Calculated properties

## clean RuAl(110) surface, ordered monolayer of the alcohol C18H38O (R-OH → RO* + ½ H2, R = octadecyl)
BEEF-vdW on rev-vdW-DF2 geometries results
remark: not checked against measurements; r2SCAN+rVV10's magnetism here may be an artefact; a small difference, which magnifies errors
reaction energy per additional molecule as coverage goes from 3.19 to 3.99 nm⁻² (negative if favourable): -2.7 eV
reaction energy per additional molecule as coverage goes from 3.99 to 5.32 nm⁻² (negative if favourable): -0.7 eV

## amorphous In-Ga-Zn-O (In:Ga:Zn = 1:1:2), O atom (bonded to 2 In, 1 Ga and 1 Zn; 2.99 Å from the defect) at an O vacancy with one H 3.1 Å away (charge -1; as H on metal; the missing O was bonded to 1 In, 1 Ga and 2 Zn; the metals nearest to the vacant site are In at 1.7 Å, In at 2.1 Å, Zn at 2.2 Å, Ga at 2.7 Å and Zn at 3.2 Å)
r2SCAN results
remark: such values missed their lab check; a learned potential made the glass; metals trap two of the electrons, and in HSE06 such forms are almost never as stable as charge +1; includes a lasting rearrangement of the glass
¹⁷O QCC (C_Q): -2.73 MHz
EFG asymmetry parameter η: 0.52

## TaCl5(ads) on TaSi2(10-12) (Si-term., 6.5 CH3/nm² preadsorbed), slab cell with a surface area of 1.53 nm²
RPBE//rev-vdW-DF2 results
remark: a rough estimate, and no saddle; the path's top lies elsewhere
energy required to push the molecule through the adsorbed layer, relative to the gas: 2.06 eV

## short-circuited metal-insulator-metal stack (metal: Pd(111), insulator: wurtzite Ga0.67Sc0.33N(0001)), 8 cation monolayers, minority cation in zigzag chains, fcc Pd lattice-matched to the film, abrupt monodomain model, interface on the head side of the polarization
r2SCAN+rVV10 results
remark: not checked against measurements
number of contacts per unit area between film Ga and electrode Pd atoms: 14.1 per nm²
minimum d(Ga–Pd) across the interface (film Ga, electrode Pd): 2.47 Å
mean contact distance d(Ga_film–Pd_electrode): 2.67 Å
number of contacts per unit area between film Sc and electrode Pd atoms: 14.1 per nm²
minimum d(Sc–Pd) across the interface (film Sc, electrode Pd): 2.53 Å
mean contact distance d(Sc_film–Pd_electrode): 3.10 Å

## manganese at a coherent Σ3 (111)[1-10] twin boundary in face-centered cubic iridium, on Ir sites, solute coverage 1.3 atoms/nm²
LDA results
Mn solute magnetic moment: 2.36 μ_B

## hcp Ru(0001) on both sides of 3.5 H atoms per nm², stack order bottom → top, close-packed rows ∥
PBEsol + Landauer transport results
remark: the same calculation in r2SCAN missed its lab check on sharp joins of pure metals; an idealized interface
specific resistance (resistance × area): 0.0363 fΩ m²
electron reflection coefficient R (mean): 5.74 %
Landauer conductance divided by cross-sectional area: 1.580 ×10¹⁵ S/m²

## gas-phase ligand-exchange reaction ZnCl2 + SiH2I2 → ZnClI + SiH2ClI
ωB97X-D3(BJ) results
activation entropy at 298 K and 1 bar relative to the separated reactants on the singlet surface: -152.6 J/(mol K)
ΔE_ZPE (singlet TS minus separated reactants): 2.5 kJ mol⁻¹

## CH3F on the Al-terminated (110) surface of D0₂₃ ZrAl3
detailed balance with unit sticking on optB88-vdW//rev-vdW-DF2 results
remark: the same calculation in rev-vdW-DF2 missed its lab check on binding energies
log10 of the desorption rate constant in s⁻¹ at 200 °C: 11.7
log10 of the desorption rate constant in s⁻¹ at 300 °C: 12.1
log10 of the desorption rate constant in s⁻¹ at 400 °C: 12.3

## AlN(0001) with a 3:4 F:top-layer Al ratio, after substitution of 2.0 N nm⁻² by 3 F apiece, 1.00 nm² slab cell
r2SCAN+rVV10 results
remark: a rebuilt layer, which a real surface needn't reach; from a provisional projection; the polar slab has an unscreened field
average ICOHP per intact back bond to F or N prior to modification, for surface Al subsequently coordinated by 1 added F: -5.52 eV
mean ICOHP of the unbroken Al–F and Al–N backbonds after surface modification (surface Al bound to 1 of the added F atoms): -5.78 eV

## clean (111) surface of Cu, reaction C5H5* → C5H4* + H* (ligand's decomposition on a metal; following CpH → C5H5* + H), in-plane supercell area 0.88 nm²
RPBE//r2SCAN+rVV10 results
remark: not checked against measurements
reaction energy: 1.21 eV

## a-SiO2 with OH coverage of 4.1 nm⁻², C atom (in C3H7O2V; bonded to 3 H and C; one of 2 alike) of the adsorbed product of the step O-H* + O-VO(OiPr)2* → (O)2VO(OiPr)* + iPrOH (earlier: VO(OiPr)3 binds at O-H and loses OiPr as iPrOH), adsorbed at a surface density of 0.69 × 10¹⁴ per cm²
HSE06 ΔSCF on r2SCAN+rVV10 geometries results
remark: not checked against measurements; one small patch, and a learned potential made the glass; the surface is metastable, as it has a lower form; the product may have lower forms
core-level C 1s binding-energy shift (relative to C bonded to 3 H and C in gaseous VO(OiPr)3): 0.13 eV

## atomic F adsorbed on Al/Cu-terminated θ-CuAl2(101)
detailed balance with unit sticking on RPBE//rev-vdW-DF2 results
remark: the same calculation in rev-vdW-DF2 missed its lab check on binding energies
log10 of the desorption rate constant in s⁻¹ at 200 °C: -38.9
log10 of the desorption rate constant in s⁻¹ at 300 °C: -29.7
log10 of the desorption rate constant in s⁻¹ at 400 °C: -23.2